1. VTaWC₃ [P3m1]: r2SCAN (remark: doubtful: it includes the strain energy of another functional's geometry) E_f -0.34 eV atom⁻¹
2. FePt₃ [P4/mmm], +1.5% (001) biaxial strain: PBEsol unit-cell parameter a 3.931 Å, length of lattice vector c 3.759 Å, density 18.33 g/cm3, nearest-neighbor distance averaged over all atoms 2.719 Å, shortest bond length from Pt to its first coordination sphere 2.719 Å, longest Pt–X distance (X = first-shell neighbor) 2.780 Å [experimental value: unstrained FePt3 (isoferroplatinum, Pm-3m): density 18.41 g/cm³ (calculated from X-ray cell)]
3. GeSiO4 [C2], at 6 GPa: PBE average volume per atom 13.4 Å3/atom
4. CsCl-type LaHg, +3% biaxial strain parallel to (001), zero out-of-plane strain: r2SCAN+D4 mean density of states in a window of roughly ±0.2 eV centred on EF 1.452 states/eV per atom, mean Fermi speed 2.891 10⁵ m/s, strain energy Es 18.57 meV per atom, mean biaxial stress (tension positive) 3.200 GPa
5. Ge₂ZrTiO₆ [P4mm]: LDA (remark: without LO-TO splitting) ω_max(Γ) 884 cm-1
6. InGaCuO₄ [R3m]: PBEsol E_f -1.41 eV atom⁻¹
7. Bi₄O₃Te₃, ultrathin sheet: PBE lowest Γ-point phonon frequency excluding acoustic modes (imaginary reported as negative) -109.3 cm-1
8. La3AlO6 [R32]: LDA (remark: doubtful) orientationally averaged effective hole mass (harmonic average) 2.454 m0
9. InGaAl₂P₄ [P3m1], ordered P3m1 structure with 10% unlike-atom pairs: PW91 (remark: doubtful: it includes the strain energy of another functional's geometry) E − E(P3m1 order, 40% unlike pairs) -0.694 meV per atom
10. Sr₂TiSnO₆ [Fm-3m], -0.5% (110) biaxial strain: PET-MAD-S 1.6+D3(BJ) (machine-learned potential) strain energy Es 0.683 meV per atom, mean biaxial stress (tension positive) -1.780 GPa
11. Ba₃HfSn₂O₉ [P4/mmm]: PBE average volume per atom 14.6 Å3/atom
12. PbGe₃S₄ [Pm]: optB88-vdW E_f -0.53 eV atom⁻¹
13. TiW₂ZrSi₄ [Pmm2]: PET-MAD-S 1.6 (machine-learned potential) (remark: doubtful: it relaxed to a cell whose proportions differ from the given one's by over 8%; without LO-TO splitting) ω_max(Γ) 445 cm-1
14. platinum monosilicide (PtSi) [F-43m]: LDA (VWN) (remark: doubtful: it includes the strain energy of another functional's geometry) relative energy E_rel (reference: Pnma structure) 370.7 meV per atom
15. TiSeTe [P3m1]: r2SCAN+rVV10 mean density of states in a window of roughly ±0.2 eV centred on EF 0.350 states/eV per atom, mean Fermi speed 3.967 10⁵ m/s
16. PbCdSe₂ [R-3m]: revPBE incompressibility 49 GPa